Calculated properties

r2SCAN with HSE06 band edges predicts that O-site N (N_{O}) in orthorhombic Bi₂W₂O₉ [Pbcn, No. 60] (Wyckoff 8d, x = 0.09, y = 0.47, z = 0.99) has a zero phonon line (electron capture at charge 0) of 2.37 eV, a relaxation energy (electron capture at charge 0) of 0.90 eV, a mean phonon energy (electron capture at charge 0) of 71 meV, a lower bound on the Huang Rhys factor (electron capture at charge 0) of 12.7, a classical barrier to nonradiative capture (electron capture at charge 0) of 0.60 eV and an emission peak if radiative (electron capture at charge 0) of 1.47 eV.

r2SCAN with HSE06 band edges gives La-site Cr (Cr_{La}) in cubic SrLa₂O₄ [Fd-3m, No. 227] a zero phonon line (electron capture at charge +1) of 2.92 eV, a relaxation energy (electron capture at charge +1) of 1.88 eV, a mean phonon energy (electron capture at charge +1) of 48 meV, a classical barrier to nonradiative capture (electron capture at charge +1) of 0.15 eV, an emission peak if radiative (electron capture at charge +1) of 1.04 eV and an emission width at 300 K (electron capture at charge +1) of 0.83 eV.

r2SCAN with HSE06 band edges predicts that O vacancy in ZnV2O6 [Pbcn] (site 8d at 0.08 0.12 0.6) (remark: further charges may be stable) has a zero phonon line (hole capture at charge +1) of 2.68 eV, a relaxation energy (hole capture at charge +1) of 0.73 eV, a mean phonon energy (hole capture at charge +1) of 73 meV, a lower bound on the Huang Rhys factor (hole capture at charge +1) of 10.1, a classical barrier to nonradiative capture (hole capture at charge +1) of 1.28 eV and an emission peak if radiative (hole capture at charge +1) of 1.94 eV.

r2SCAN with HSE06 band edges gives F on O's site in Li8Ta2O9 [P-1] (site 2i at 0.02 0.35 0.86) (remark: further charges may be stable) a zero phonon line (hole capture at charge 0) of 4.57 eV, a relaxation energy (hole capture at charge 0) of 1.20 eV, a mean phonon energy (hole capture at charge 0) of 85 meV, a lower bound on the Huang Rhys factor (hole capture at charge 0) of 14.1, a classical barrier to nonradiative capture (hole capture at charge 0) of 2.38 eV and an emission peak if radiative (hole capture at charge 0) of 3.38 eV.

r2SCAN with HSE06 band edges predicts that Ge-site Al (Al_{Ge}) in orthorhombic ordered Sn₀.₈₇₅Ge₀.₁₂₅O₂ [Immm, No. 71] (remark: further charges may be stable) has a zero phonon line (electron capture at charge 0) of 1.91 eV, a relaxation energy (electron capture at charge 0) of 1.02 eV, a mean phonon energy (electron capture at charge 0) of 61 meV, a lower bound on the Huang Rhys factor (electron capture at charge 0) of 16.9, a classical barrier to nonradiative capture (electron capture at charge 0) of 0.19 eV and an emission peak if radiative (electron capture at charge 0) of 0.88 eV.

r2SCAN with HSE06 band edges gives N on O's site in alpha-TeO2 [P41212] a zero phonon line (electron capture at charge 0) of 2.92 eV, a relaxation energy (electron capture at charge 0) of 0.91 eV, a mean phonon energy (electron capture at charge 0) of 49 meV, a lower bound on the Huang Rhys factor (electron capture at charge 0) of 18.8, a classical barrier to nonradiative capture (electron capture at charge 0) of 1.10 eV and an emission peak if radiative (electron capture at charge 0) of 2.01 eV.

r2SCAN with HSE06 band edges predicts that Ba-site K (K_{Ba}) in trigonal Ba₂(BO₃)Br [P-3m1, No. 164] (2d site at (1/3, 2/3, 0.7)) (remark: further charges may be stable) has a zero phonon line (electron capture at charge 0) of 3.83 eV, a relaxation energy (electron capture at charge 0) of 1.07 eV, a mean phonon energy (electron capture at charge 0) of 76 meV, a lower bound on the Huang Rhys factor (electron capture at charge 0) of 14.0, a classical barrier to nonradiative capture (electron capture at charge 0) of 1.79 eV and an emission peak if radiative (electron capture at charge 0) of 2.76 eV.

r2SCAN with HSE06 band edges gives Sb-site Si (Si_{Sb}) in cubic NaBa₄Sb₃O₁₂ [Im-3m, No. 229] (remark: further charges may be stable) a zero phonon line (electron capture at charge 0) of 2.20 eV, a relaxation energy (electron capture at charge 0) of 1.43 eV, a mean phonon energy (electron capture at charge 0) of 51 meV, a lower bound on the Huang Rhys factor (electron capture at charge 0) of 27.8, a classical barrier to nonradiative capture (electron capture at charge 0) of 0.10 eV and an emission peak if radiative (electron capture at charge 0) of 0.77 eV.

r2SCAN+rVV10 with HSE06 band edges predicts that a Sn monovacancy (V_{Sn}) in monoclinic Ba₃SnP₃ [P2₁/c, No. 14] (remark: further charges may be stable) has a zero phonon line (hole capture at charge -3) of 0.72 eV, a relaxation energy (hole capture at charge -3) of 0.28 eV, a mean phonon energy (hole capture at charge -3) of 18 meV, a lower bound on the Huang Rhys factor (hole capture at charge -3) of 15.2, a classical barrier to nonradiative capture (hole capture at charge -3) of 0.17 eV and an emission peak if radiative (hole capture at charge -3) of 0.44 eV.

HSE06 predicts that the Fe interstitial (Feᵢ) in rhombohedral yttrium oxyfluoride [R-3m, No. 166] (remark: further charges may be stable) has a zero phonon line (electron capture at charge +2) of 3.71 eV, a relaxation energy (electron capture at charge +2) of 1.14 eV, a mean phonon energy (electron capture at charge +2) of 56 meV, a lower bound on the Huang Rhys factor (electron capture at charge +2) of 20.5, a classical barrier to nonradiative capture (electron capture at charge +2) of 1.44 eV and an emission peak if radiative (electron capture at charge +2) of 2.56 eV.

r2SCAN+rVV10 with HSE06 band edges predicts that As-site C (C_{As}) in orthorhombic K₂LiInAs₂ [Cmce, No. 64] (Wyck. 8e, frac. coords [0.25, 0.4, 0.25]) has a zero phonon line (electron capture at charge 0) of 0.72 eV, a relaxation energy (electron capture at charge 0) of 0.28 eV, a mean phonon energy (electron capture at charge 0) of 29 meV, a lower bound on the Huang Rhys factor (electron capture at charge 0) of 9.5, a classical barrier to nonradiative capture (electron capture at charge 0) of 0.18 eV and an emission peak if radiative (electron capture at charge 0) of 0.44 eV.

r2SCAN with HSE06 band edges predicts that O vacancy in BaHf2O5 [C2/m] (site 4i at 0.3 0 0.62) (remark: further charges may be stable) has a zero phonon line (hole capture at charge +1) of 3.46 eV, a relaxation energy (hole capture at charge +1) of 1.22 eV, a mean phonon energy (hole capture at charge +1) of 46 meV, a lower bound on the Huang Rhys factor (hole capture at charge +1) of 26.5, a classical barrier to nonradiative capture (hole capture at charge +1) of 1.04 eV and an emission peak if radiative (hole capture at charge +1) of 2.25 eV.

r2SCAN with HSE06 band edges predicts that Ba-site Na (Na_{Ba}) in orthorhombic barium carbonate [Pmmn, No. 59] (remark: further charges may be stable) has a zero phonon line (electron capture at charge 0) of 5.27 eV, a relaxation energy (electron capture at charge 0) of 1.36 eV, a mean phonon energy (electron capture at charge 0) of 70 meV, a classical barrier to nonradiative capture (electron capture at charge 0) of 2.81 eV, an emission peak if radiative (electron capture at charge 0) of 3.91 eV and an emission width at 300 K (electron capture at charge 0) of 0.78 eV.

r2SCAN with HSE06 band edges gives a Se monovacancy (V_{Se}) in tetragonal ordered ZnSe₀.₂S₀.₈ [I-4m2, No. 119] a zero phonon line (hole capture at charge +1) of 1.81 eV, a relaxation energy (hole capture at charge +1) of 1.14 eV, a mean phonon energy (hole capture at charge +1) of 16 meV, a lower bound on the Huang Rhys factor (hole capture at charge +1) of 69.4, a classical barrier to nonradiative capture (hole capture at charge +1) of 0.10 eV and an emission peak if radiative (hole capture at charge +1) of 0.67 eV.

HSE06 gives O-site C (C_{O}) in C-type dysprosium oxide a zero phonon line (electron capture at charge +3) of 2.87 eV, a relaxation energy (electron capture at charge +3) of 1.71 eV, an emission peak if radiative (electron capture at charge +3) of 1.16 eV and an emission width at 300 K (electron capture at charge +3) of 0.74 eV.

r2SCAN+rVV10 with HSE06 band edges gives a Sn monovacancy (V_{Sn}) in monoclinic Mg₂Sn₂As₃P [C2, No. 5] (remark: further charges may be stable) a zero phonon line (electron capture at charge +1) of 1.20 eV, a relaxation energy (electron capture at charge +1) of 0.40 eV, an emission peak if radiative (electron capture at charge +1) of 0.79 eV and an emission width at 300 K (electron capture at charge +1) of 0.35 eV.

DD-RSH-CAM predicts that a C monovacancy (V_{C}) in 6H-silicon carbide [P6₃mc, No. 186] (Wyckoff site 2b, x = 1/3, y = 2/3, z = 0.04) (remark: further charges may be stable) has a zero phonon line (hole capture at charge +1) of 1.89 eV, a relaxation energy (hole capture at charge +1) of 0.59 eV, a mean phonon energy (hole capture at charge +1) of 64 meV, a lower bound on the Huang Rhys factor (hole capture at charge +1) of 9.2, a classical barrier to nonradiative capture (hole capture at charge +1) of 0.72 eV and an emission peak if radiative (hole capture at charge +1) of 1.31 eV.

r2SCAN with HSE06 band edges gives In on the Ba site (In_{Ba}) in tetragonal Ba₂InO₃F [P4/nmm, No. 129] (Wyckoff position 2c at (0.25, 0.25, 0.38)) (remark: further charges may be stable) a zero phonon line (hole capture at charge -1) of 2.06 eV, a relaxation energy (hole capture at charge -1) of 1.25 eV, a mean phonon energy (hole capture at charge -1) of 38 meV, a lower bound on the Huang Rhys factor (hole capture at charge -1) of 33.2, a classical barrier to nonradiative capture (hole capture at charge -1) of 0.13 eV and an emission peak if radiative (hole capture at charge -1) of 0.80 eV.

r2SCAN+rVV10 with HSE06 band edges predicts that the H interstitial (Hᵢ) in trigonal Ge₃TeSe₂ [P3m1, No. 156] has a zero phonon line (electron capture at charge 0) of 0.52 eV and a relaxation energy (electron capture at charge 0) of 0.46 eV.

r2SCAN+rVV10 with HSE06 band edges predicts that a H monovacancy (V_{H}) in triclinic C₁₉H₁₃BrO₃S [P-1, No. 2] (crystallographic site 2i, (x, y, z) = (0.44, 0.95, 0.29)) (remark: further charges may be stable) has a zero phonon line (hole capture at charge -1) of 2.35 eV, a relaxation energy (hole capture at charge -1) of 0.20 eV, a mean phonon energy (hole capture at charge -1) of 121 meV, a classical barrier to nonradiative capture (hole capture at charge -1) of 5.89 eV, an emission peak if radiative (hole capture at charge -1) of 2.16 eV and an emission width at 300 K (hole capture at charge -1) of 0.37 eV.

r2SCAN with HSE06 band edges gives interstitial Te (Teᵢ) in cubic ZnBe₃Te₄ [P-43m, No. 215] (remark: further charges may be stable) a zero phonon line (hole capture at charge -2) of 2.18 eV, a relaxation energy (hole capture at charge -2) of 0.51 eV, a mean phonon energy (hole capture at charge -2) of 25 meV, a classical barrier to nonradiative capture (hole capture at charge -2) of 1.36 eV, an emission peak if radiative (hole capture at charge -2) of 1.67 eV and an emission width at 300 K (hole capture at charge -2) of 0.40 eV.

r2SCAN with HSE06 band edges gives Ba on the Cu site (Ba_{Cu}) in trigonal BaCu₂GeS₄ [P3₁21, No. 152] (remark: further charges may be stable) a zero phonon line (hole capture at charge -1) of 1.71 eV, a relaxation energy (hole capture at charge -1) of 0.49 eV, a mean phonon energy (hole capture at charge -1) of 21 meV, a lower bound on the Huang Rhys factor (hole capture at charge -1) of 23.6, a classical barrier to nonradiative capture (hole capture at charge -1) of 0.76 eV and an emission peak if radiative (hole capture at charge -1) of 1.22 eV.

r2SCAN with HSE06 band edges gives As on the B site (As_{B}) in quartz-type boron arsenate (remark: further charges may be stable) a zero phonon line (electron capture at charge +2) of 3.66 eV, a relaxation energy (electron capture at charge +2) of 1.74 eV, a mean phonon energy (electron capture at charge +2) of 64 meV, a lower bound on the Huang Rhys factor (electron capture at charge +2) of 27.1, a classical barrier to nonradiative capture (electron capture at charge +2) of 0.53 eV and an emission peak if radiative (electron capture at charge +2) of 1.92 eV.

r2SCAN+rVV10 with HSE06 band edges gives F on O's site in C7H14N2O4 [P-1] (site 2i at 0.37 0.53 0.31) a zero phonon line (hole capture at charge 0) of 3.60 eV, a relaxation energy (hole capture at charge 0) of 2.13 eV, a mean phonon energy (hole capture at charge 0) of 118 meV, a classical barrier to nonradiative capture (hole capture at charge 0) of 0.25 eV, an emission peak if radiative (hole capture at charge 0) of 1.47 eV and an emission width at 300 K (hole capture at charge 0) of 1.20 eV.